First-principles data

r2SCAN run on Sm3Al3V2O12 [Ia-3d] finished: volume per atom = 11.7 Å3/atom